Task: estimate the r2SCAN meta-GGA result for ordered Ba<sub>0.25</sub>Sr<sub>0.75</sub>O (Pm-3m).
Answer: magnetic moment per atom 0.00 μB per atom